Calculated properties

Crystal	Case	Functional	Smallest bond length between Ru of the adsorbate and Al of the surface [Å]	Shortest Ru(adsorbate)–Ru(surface) bond length [Å]
Ru/RuAl(100) (adatom, Al-terminated surface, preadsorbed CH3 at 5.6 nm⁻²)	slab area 1.07 × 10⁻¹⁴ cm² per cell	rev-vdW-DF2	2.51	3.00